First-principles data

Calculations on AlIn5N6 (P31m) with r2SCAN yield a volume per atom of 15 Å^3/atom.
With PBE+D3(BJ), we obtain for Al4Se3S (P3m1) a cell length a of 3.687 Å and a c lattice constant of 16.13 Å.